First-principles data

Crystal  Symmetry  Case  Theory  Remark  Result
LaCoBC  P4/nmm  -  PET-OMat-S (machine-learned potential)  -  elastic constant C44 36.83 GPa; Poisson's ratio (Hill average) 0.319; longitudinal speed of sound in a polycrystal 5.365 km/s; transverse speed of sound in a polycrystal 2.766 km/s; elastic Debye temperature 385.5 K
(11-20)-oriented SrNi$_{2}$Ge surface  R-3m  8.2 Å film  HISS  doubtful: it includes the strain energy of another functional's geometry  surface energy 1.25 J/m2
Au$_{4}$In$_{3}$Sn$_{3}$Sb$_{2}$  Cm  Sb$_\text{Au}^{0}$ center (next to 5 In and 3 Sb), 36-atom cell  r2SCAN  -  density of states within about 0.4 eV of the Fermi level 0.392 states/eV per atom
Hf2ZrSn2Se10  P-1  Sb substituting for Se (next to 1 Hf and 2 Sn), 1 in 20  r2SCAN+D3(BJ)-ATM  -  calculated gap between filled and empty levels 0.000 eV
Mo$_{3}$RbSe$_{3}$(0001) surface  No. 176  11.2 Å thick film  SevenNet-l3i5 (machine-learned potential)  -  surface energy 0.66 J/m2
ScInCrF$_{6}$  C2  V$_\text{F}^{0}$ center (site 3 of 3), 27-atom cell  DSH  -  calculated widest gap near the Fermi level 3.647 eV; calculated gap between filled and empty levels 3.647 eV; net spin moment of the cell 13 μB; largest spin moment on one atom 3.534 μB
(10-10)-oriented ScCu$_{3}$Ga$_{2}$ surface  P6$_{3}$/mmc  7.2 Å film  SOGGA  doubtful: it includes the strain energy of another functional's geometry  surface energy 1.72 J/m2
Nb3Mo9S6As2Se16  Cm  far pair  r2SCAN  doubtful: it includes the strain energy of another functional's geometry  interaction energy of the pair (negative for attraction) -0.073 eV